Calculated properties

According to PBEsol ΔSCF on r2SCAN+rVV10 geometries, a Hf atom (in C6H16HfN2; bonded to 2 N, and to 3 O of the surface) of the adsorbed product of the step O-H* + O-Hf(NEtMe)3* → (O)2Hf(NEtMe)2* + HNEtMe (earlier: Hf(NEtMe)4 binds at O-H and loses NEtMe as HNEtMe) on amorphous HfO2 with 6.7 OH per nm² (coverage 0.84 per nm²) (remark: not checked against measurements; one small patch, and a learned potential made the glass; the product may have lower forms; less sure for a transition metal in a compound) has a Hf 4f7/2 binding energy shift relative to Hf bonded to 4 N in gas-phase Hf(NEtMe)4 of -0.03 eV.